When Ti3SiO8 (P21/c) is calculated with r2SCAN+U, the modulus of rigidity is 136 GPa and the Young's modulus E is 344 GPa.